## Tl2ZnBr4 (space group P21/m)
r²SCAN+rVV10 results
bulk modulus K: 17 GPa

## tetragonal Li15Gd2Cu3 (space group P4/mmm)
DFT-r2SCAN results
maximum on-site magnetic moment: 7.17 Bohr magnetons
J_s: 0.00 T
absolute spin polarisation at the Fermi level: 0.0 %
E(lowest non-FM order) − E(FM): -39 meV per magnetic atom

## Mg2In5Ga (space group P4/mmm)
DFT-PBE results
magnetization M: 0.00 μB/atom

## trigonal Mg2ZnP2 (space group P-3m1), gap: HSE06, wavelength: 589, thickness: 500
r²SCAN with independent particles and HSE06's gap, at 589 nm results
real part of the complex refractive index at 589 nm: 3.41
Δn(589 nm): 0.176

## orthorhombic EuRuAl2 (space group Cmcm)
DFT-PBE results
magnetization M: 0.00 μB/atom

## tetragonal CrNi (space group P4/mmm)
DFT-PBE results
maximum on-site magnetic moment: 1.80 Bohr magnetons
J_s: 0.00 T
absolute spin polarisation at the Fermi level: 0.0 %

## rhombohedral SrCo2TeO6 (space group R3)
r²SCAN+U results
magnetization M: 0.00 μB/atom

## orthorhombic LiCaVO4 (space group Imma)
DFT-r2SCAN results
crystallographic density D_x: 3.19 g/cm3
cohesive energy E_c: 5.63 eV/atom

## cubic perovskite RbHgF3
r²SCAN+rVV10 results
enthalpy of formation: -2.19 eV/atom

## orthorhombic NbNiIr (space group Imm2)
DFT-r2SCAN results
enthalpy of formation: -0.38 eV/atom

## rhombohedral NaPrTc2O6 (space group R32)
DFT-HSE06 results
remark: 4f levels left out
calculated E_g: 2.64 eV

## Mn2Co3NiGe2 (space group Pn-3m)
DFT-r2SCAN results
calculated E_g: 0.00 eV